Simulation summary

| formula | symmetry | case | functional | average outward displacement of the defect's nearest neighbors [angstrom] | greatest distance moved by any host atom [angstrom] |
|---|---|---|---|---|---|
| Y3Pt12Ga | P4/mmm, #123 | neutral missing Pt atom (v_Pt) (site 1 of 5), 32-atom supercell | r²SCAN | -0.002 | 0.036 |
| Ti6PtNiSi8 | Pm | neutral Pt-on-Si antisite (site 4 of 8), 32-atom cell | r²SCAN | 0.039 | 0.187 |
| CrAuSe4 | P2/m, #10 | neutral missing Au atom (v_Au), 24-atom supercell | r²SCAN | -0.480 | 0.499 |
| Zr2VCo3 | R-3m, #166 | neutral vanadium antisite on the Zr site, 24-atom supercell | GGA-PBEsol | -0.038 | 0.201 |
| LaIr6Sn4 | P-6m2, #187 | neutral missing Sn atom (v_Sn) (6-fold site), 33-atom supercell | r²SCAN | -0.108 | 0.493 |
| Zr3CoPtNiAl3 | P3, #143 | neutral Zr antisite on the Al site (Zr_Al), 27-atom supercell | r²SCAN | 0.069 | 0.232 |
| Mg3AgCu2 | P4/mmm, #123 | neutral missing Cu atom (v_Cu), 24-atom supercell | r²SCAN | -0.016 | 0.083 |
| TiSn2Pt2Se10 | P3m1 | neutral Sn vacancy (site 1 of 2), 45-atom cell | r²SCAN+rVV10 | -0.274 | 2.037 |